At the ωB97X-D3(BJ) level, the transition state of the gas-phase ligand metathesis of HfI4 with GeH4 yielding HfHI3 and GeH3I (on the singlet potential energy surface) shows a Hf-I distance (breaking bond) of 2.87 Å, a Hf-I Mayer bond order (breaking bond) of 0.62, a Ge-H distance (breaking bond) of 1.81 Å, a Ge-H Mayer bond order (breaking bond) of 0.37, a Hf-H distance (forming bond) of 1.92 Å and a Hf-H Mayer bond order (forming bond) of 0.50.